Simulation summary

La on Ba's site in Ba3ZnON2 (space group P4/mmm) (site 2h at 0.5 0.5 0.28) was studied in DD-RSH-CAM (remark: further charges may be stable), where its transition level above valence band (+1/0) equals 1.77 eV and its transition level below conduction band (+1/0) equals 0.00 eV. Within HSE06 hybrid DFT, an Al vacancy defect (Vac(Al)) in In3AlSb4 (space group P-43m, No. 215) (remark: further charges may be stable) is found to have a transition level above valence band (+3/+1) of 0.12 eV, a transition level below conduction band (+3/+1) of 0.72 eV, a transition level above valence band (+1/-3) of 0.52 eV and a transition level below conduction band (+1/-3) of 0.32 eV. The O self-interstitial (O(i)) in YSc3O6 (space group P2_1/m, No. 11) was studied in r²SCAN with HSE06 band edges (remark: further charges may be stable), where its transition level above valence band (0/-2) equals 2.23 eV and its transition level below conduction band (0/-2) equals 2.04 eV. Interstitial P in GaAlP2 (space group R3m) was studied in r²SCAN with HSE06 band edges, where its transition level above valence band (+2/+1) equals 0.07 eV, its transition level below conduction band (+2/+1) equals 2.19 eV, its transition level above valence band (+1/0) equals 0.80 eV, its transition level below conduction band (+1/0) equals 1.47 eV, its transition level above valence band (0/-1) equals 1.12 eV and its transition level below conduction band (0/-1) equals 1.14 eV. A substitutional Ge impurity at the As site (Ge(As)) in pyrite-type PtAs2 was studied in r²SCAN with HSE06 band edges, where its transition level above valence band (0/-1) equals 0.00 eV and its transition level below conduction band (0/-1) equals 0.60 eV. Within r2SCAN meta-GGA, a H–F defect pair (H(i)–F(O)) in theta-Al2O3 is found to have a transition level above valence band (+2/0) of 2.74 eV and a transition level above valence band (0/-2) of 5.75 eV. Within HSE06 hybrid DFT, the Ti self-interstitial (Ti(i)) in baddeleyite-type TiO2 (space group P2_1/c, No. 14) (remark: further charges may be stable) is found to have a transition level above valence band (+1/0) of 3.75 eV and a transition level below conduction band (+1/0) of 0.09 eV. Within DD-RSH-CAM, F vacancy in C6H2PO2F5 (space group P21) (site 2a at 0.21 0.46 0.24) is found to have a transition level above valence band (0/-1) of 4.66 eV and a transition level below conduction band (0/-1) of 2.71 eV. F vacancy in SmOF (space group R-3m) was studied in r²SCAN with HSE06 band edges (remark: further charges may be stable; 4f levels left out), where its transition level above valence band (+1/0) equals 4.71 eV, its transition level below conduction band (+1/0) equals 1.53 eV, its transition level above valence band (0/-1) equals 5.45 eV and its transition level below conduction band (0/-1) equals 0.79 eV. Within r²SCAN+rVV10 with HSE06 band edges, a Se vacancy defect (Vac(Se)) in SrBiSe2F (space group P4/nmm, No. 129) (crystallographic site 2c, frac. coords. [0.25, 0.25, 0.81]) (remark: further charges may be stable; By its imaginary polar vibration the perfect crystal would distort at 0 K, and these numbers are for the undistorted form) is found to have a transition level above valence band (+2/+1) of 1.00 eV, a transition level below conduction band (+2/+1) of 0.00 eV, a transition level above valence band (+1/0) of 1.00 eV and a transition level below conduction band (+1/0) of 0.00 eV. Nb on Hf's site next to interstitial N in monoclinic HfO2 (space group P21/c) was studied in HSE06 hybrid DFT (remark: Nb_Hf–N_i(-2) can rearrange into a lower defect; Nb_Hf–N_i can rearrange into a lower defect), where its transition level above valence band (0/-2) equals 3.42 eV and its transition level below conduction band (0/-2) equals 2.27 eV. Within r²SCAN with HSE06 band edges, a substitutional Cr impurity at the Mg site (Cr(Mg)) in MgGe2O5 (space group P-1, No. 2) (remark: further charges may be stable) is found to have a transition level above valence band (+3/+2) of 0.56 eV, a transition level below conduction band (+3/+2) of 4.10 eV, a transition level above valence band (+2/+1) of 0.74 eV, a transition level below conduction band (+2/+1) of 3.92 eV, a transition level above valence band (+1/0) of 3.98 eV and a transition level below conduction band (+1/0) of 0.68 eV. Within r²SCAN with HSE06 band edges, Zn on the Ga site (Zn(Ga)) in defect chalcopyrite ZnGa2S4 (2b position, fractional coordinates 0, 0, 0.5) (remark: further charges may be stable) is found to have a transition level above valence band (0/-1) of 0.74 eV and a transition level below conduction band (0/-1) of 2.80 eV. A substitutional La impurity at the Sr site (La(Sr)) in SrThBr6 (space group Pmma, No. 51) was studied in r²SCAN+rVV10 with HSE06 band edges (remark: further charges may be stable; Its formation energy is below zero at every Fermi level, so either the crystal takes up this defect in bulk, or a competing phase that would limit it isn't listed), where its transition level above valence band (+1/0) equals 3.16 eV and its transition level below conduction band (+1/0) equals 0.65 eV. Be on Zr's site in ZrO2 (space group Pca21) was studied in DD-RSH-CAM, where its transition level above valence band (0/-2) equals 2.20 eV and its transition level below conduction band (0/-2) equals 4.25 eV. Within HSE06 hybrid DFT, a vacancy–B defect pair (Vac(O)–B(Si)) in sinoite (Si2N2O) is found to have a transition level above valence band (+1/0) of 2.82 eV, a transition level below conduction band (+1/0) of 3.78 eV, a transition level above valence band (0/-1) of 3.91 eV and a transition level below conduction band (0/-1) of 2.70 eV.